Within HSE06 hybrid DFT, Ge4 S1 Se1 Te2 (R3m) is found to have a computed smallest direct gap of 1.241 eV.